PBE run on L12 Pd3Au, neutral missing gold atom, gold-rich, 32 atoms/cell finished: energy of formation = 1.54 eV